decomposition of surface-bound CH₃CH₂I to surface-bound C₂H₅ and I on Mo(110) already carrying 5.3 I adatoms per nm², periodic surface cell of 1.12 square nanometres; harmonic transition-state theory on r2SCAN+rVV10//rev-vdW-DF2 (remark: the same calculation in rev-vdW-DF2 missed its lab check on clean surfaces' barriers; any barrier to entering the layer is left out); log10 of the reaction probability per collision from the gas (300 °C, if the layer doesn't block it): -1.9
reaction Ru(C2H5)Cp(CO)2* → Ru(C2H5)(CO)2* + (Cp)* on Ru(10-15) precovered with 4.1 C2H5 per nm², periodic surface cell of 1.69 square nanometres; harmonic transition-state theory on rev-vdW-DF2 (remark: this method missed its lab check on clean surfaces' barriers; the barrier may be far too high, as the path may not begin at the reactant's lowest pose; the saddle has no imaginary mode on a rigid slab; any barrier to entering the layer is left out; DFT didn't follow the whole path; may be too fast, as any rise to the separated fragments isn't counted); log10 of the reaction probability per collision from the gas (300 °C, if the layer doesn't block it): 0.0
reaction TiCpCl3* → Ti(cyclo[CCHCHCHCH])Cl3* + H* on Al-terminated γ-TiAl(110) precovered with 7.3 CH3 per nm², periodic surface cell of 1.37 square nanometres; harmonic transition-state theory on r2SCAN+rVV10//rev-vdW-DF2 (remark: the same calculation in rev-vdW-DF2 missed its lab check on clean surfaces' barriers; the barrier may be too high, as the path starts above the reactants' lowest state; the surface itself rearranges; counts from the reactant's rearranged layer; the top may be too high, as its layer is in a higher form than the reactant's; a lower path, on which other bonds change too, may exist; the slab's lower magnetic state isn't used; may be too fast, as any rise to the separated fragments isn't counted); log10 of the reaction probability per collision from the gas (300 °C, if the layer doesn't block it): -18.5
reaction Sc(acac)3* → Sc(acac)2* + acac* on Al/Sc-terminated Al3Sc(111) precovered with 10.3 Sc per nm², 2.03 nm² cell, acac: acetylacetonate; harmonic transition-state theory on r2SCAN+rVV10//rev-vdW-DF2 (remark: the same calculation in rev-vdW-DF2 missed its lab check on clean surfaces' barriers; the saddle has no imaginary mode on a rigid slab; may be too fast, as any rise to the separated fragments isn't counted); log10 of the reaction probability per collision from the gas (300 °C): 0.0
reaction Rh(acac)(cod)* → Rh(cyclo[CH2CH2CHCHCH2CHCHCH])(acac)* + H* on Rh(111) precovered with 5.7 CO per nm², 1.57 nm² cell, acac: acetylacetonate, cod: 1,5-cyclooctadiene; harmonic transition-state theory on rev-vdW-DF2 (remark: this method missed its lab check on clean surfaces' barriers; any barrier to entering the layer is left out; may be too fast, as any rise to the separated fragments isn't counted); log10 of the reaction probability per collision from the gas (300 °C, if the layer doesn't block it): 0.0
the reaction SiCl4* → SiCl3* + Cl* on Si-terminated TaSi2(10-12) precovered with 7.9 Cl per nm², 1.53 nm² cell; harmonic transition-state theory on r2SCAN+rVV10//rev-vdW-DF2 (remark: the same calculation in rev-vdW-DF2 missed its lab check on clean surfaces' barriers; the layer has a lower arrangement that the search missed; the barrier may be too high, as the path starts above the reactants' lowest state; the surface itself rearranges; counts from the reactant's rearranged layer; the top may be too high, as its layer is in a higher form than the reactant's; may include a further rebuilding of the surface; DFT didn't follow the whole path; may be too fast, as any rise to the separated fragments isn't counted); log10 of the reaction probability per collision from the gas (300 °C, if the layer doesn't block it): -22.9
reaction CH₃OH* → CH₂OH* + H* on Ir(111) precovered with 1.9 hfac per nm², 1.61 nm² cell, hfac: hexafluoroacetylacetonate; harmonic transition-state theory on r2SCAN+rVV10//rev-vdW-DF2 (remark: the same calculation in rev-vdW-DF2 missed its lab check on clean surfaces' barriers; any barrier to entering the layer is left out); log10 of the reaction probability per collision from the gas (300 °C, if the layer doesn't block it): -2.0
Al(C₂H₅)₃* → Al(C₂H₅)₂* + C₂H₅* step on a mixed Al/Co-terminated CoAl(110) slab carrying 4.4 co-adsorbed C₂H₅ per nm² beforehand, periodic surface cell of 0.91 square nanometres; harmonic transition-state theory on r2SCAN+rVV10//rev-vdW-DF2 (remark: the same calculation in rev-vdW-DF2 missed its lab check on clean surfaces' barriers; the layer rearranges into a higher form than its reference, and a lower one may exist; getting through the layer probably has a higher barrier; the slab's lower magnetic state isn't used; may be too fast, as any rise to the separated fragments isn't counted); log10 of the reaction probability per collision from the gas (300 °C, if the layer doesn't block it): -6.0
elementary step MoOCl₄* → MoCl₄* + O* on tetragonal MoSi₂(112) (Si termination) with CH₃ pre-adsorbed at 6.5 per nm², periodic surface cell of 1.24 square nanometres; harmonic transition-state theory on optB88-vdW//rev-vdW-DF2 (remark: the same calculation in rev-vdW-DF2 missed its lab check on clean surfaces' barriers; the layer has a lower arrangement that the search missed; the saddle has no imaginary mode on a rigid slab; the surface itself rearranges; the layer rearranges into a higher form than its reference, and a lower one may exist; may include a further rebuilding of the surface; any barrier to entering the layer is left out; may be too fast, as any rise to the separated fragments isn't counted); log10 of the reaction probability per collision from the gas (300 °C, if the layer doesn't block it): -3.1